| formula | symmetry | method | Debye characteristic temperature from elastic data [K] |
|---|---|---|---|
| FeAsS | P21/c | DFT (r2SCAN) | 612.3 |